Calculated properties

Ir₂SrB₂ (No. 70) by DFT (r2SCAN) -> solar absorptance of a flat surface 55 %, localised surface plasmon Q factor (−ε1/ε2) for 532 nm light 0.00, reflectance at 532 nm 41 %, luminous transmittance in daylight (10 nm film) 32 %, variation of reflectance R with polarisation at 532 nm 6 points
inverse spinel Ga₂MgO₄ (No. 74) by hybrid DFT (HSE06) -> theoretical smallest valence-to-conduction band separation at the same k-point 4.55 eV, density ρ 5.35 g/cm3, energy above the convex hull of competing phases 6 meV/atom [experiment: Ga2MgO4 (spinel, Fd-3m): density 5.298 g/cm³ (X-ray density)]
NbRh₂NaO₆ (No. 12) by DFT (r2SCAN) (remark: without LO-TO splitting) -> highest-frequency Γ mode without LO–TO splitting 626 cm^-1
InReSc₂ (No. 123) by DFT (r2SCAN) -> enthalpy of formation -0.33 eV per atom
ThVB4 (Cmmm) by DFT (r2SCAN) -> density ρ 8.19 g/cm3, cohesive energy of the solid 6.61 eV per atom, D(EF) 0.09 per eV per atom
K₃BP₂ (No. 71) by DD-r2SCANH -> theoretical bandgap energy 3.16 eV
LiMgH3 (R3c) by hybrid DFT (HSE06) -> theoretical bandgap energy 5.14 eV
Cs₂PoO₃ (No. 173) by DFT (r2SCAN) -> total magnetic moment per atom 0.00 μB/atom
LaTe (No. 225) by PET-OMat, quasi-harmonic to first order, on a structure that the potential relaxed and DFT didn't -> direction-averaged linear CTE at 300 K (MLIP) 12.6 ×10⁻⁶ K⁻¹, mean linear thermal expansion coefficient from 300 to 1000 K predicted by a machine-learning potential 12.8 ×10⁻⁶ K⁻¹, MLIP-predicted mode-averaged Gruneisen parameter at T = 300 K 1.68, thermal pressure coefficient at 300 K from a machine-learning potential 2.00 MPa/K, MLIP-predicted coefficient of thermal expansion αa at 300 K 12.6 ×10⁻⁶ K⁻¹, linear thermal expansion coefficient along the b axis at 300 K from a machine-learned potential 12.6 ×10⁻⁶ K⁻¹ [experiment: linear thermal expansion coefficient 18 10⁻⁶/K (293 to 573 K, X-ray)]
Th2RuZn (Fm-3m) by DFT (r2SCAN) -> total magnetic moment per atom 0.00 μB/atom
CuSr (No. 63) by DFT-PBEsol -> total magnetic moment per atom 0.00 μB/atom
TlPdCsAs₂ (No. 51) by DFT (r2SCAN) -> enthalpy of formation -0.38 eV per atom
CaTaN2 (Fd-3m), wavelength: 555, thickness: 200 by PBEsol, from the optical spectrum -> Drude plasma frequency 4.39 eV
SnNiFe (No. 194) by DFT (r2SCAN) -> maximum local magnetic moment 2.84 μB, net magnetization 0.00 T, magnitude of the spin polarisation P at the Fermi energy 0.0 %, energy gain of the FM state over the most stable alternative spin configuration -35 meV per magnetic atom
Nb2GaSb3 (P-4m2) by DFT (r2SCAN) -> ρph(300 K) along the best-conducting direction (r2SCAN) 47.19 micro-ohm cm, resistivity anisotropy ρ_max/ρ_min (r2SCAN) 1.79, phonon contribution to the resistivity at 77 K (Ziman formula, r2SCAN meta-GGA) 8.22 micro-ohm cm, r2SCAN phonon-limited TCR at 300 K 0.365 % per K, τ_Drude (300 K, r2SCAN) 26.4 fs, Drude plasma frequency calculated with r2SCAN 1.83 eV
Na3PO2S2 (Pnma) by DFT (r2SCAN) -> enthalpy of formation -1.68 eV per atom
defect chalcopyrite Al₂HgS₄ by DFT (r2SCAN) -> total magnetic moment per atom 0.00 μB/atom
Sr₂LiGe₆ (No. 38) by DFT (r2SCAN) -> enthalpy of formation -0.29 eV per atom
Na₃Sm₂B₃O₉ (No. 46) by hybrid DFT (HSE06) (remark: 4f levels left out) -> theoretical bandgap energy 5.64 eV
CuGe₂P₃ (No. 9) by DFT (r2SCAN) -> theoretical bandgap energy 0.18 eV [experiment: CuGe2P3 (phase not stated): band gap 0.9 eV (298 K)]
InSeF (C2/m) by r2SCAN+rVV10 -> cell volume per atom 21.1 Å³ per atom
Sc3InO (Pm-3m) by DFT (r2SCAN) -> total magnetic moment per atom 0.00 μB/atom
ZrCu₂Li₂S₄ (No. 12) by DFT (r2SCAN) (remark: without LO-TO splitting) -> highest-frequency Γ mode without LO–TO splitting 341 cm^-1
NiMoB₂(102) surface (No. 62), spin polarization neglected by DFT (r2SCAN) -> surface energy 2.95 J/m^2